formula; space group; system; functional; remark; surface energy σ [J m⁻²]; measured
(010)-oriented Ge2N4Si surface; P21/m, #11; slab thickness = 4.6 Å; PBEsol; doubtful: it includes the strain energy of another functional's geometry; 2.43; -
(001)-oriented body-centered cubic molybdenum surface; -; slab thickness = 9.4 Å; LDA; doubtful: it includes the strain energy of another functional's geometry; 3.79; Mo (Im-3m): mean surface energy = 2.6 J/m²